{"formula": "YScNb2Se12", "case": "sheet", "xc": "PET-OMat-S (machine-learned potential)", "energy of mixing from YNbSe6 and ScNbSe6 as such sheets [meV/atom]": 1.132}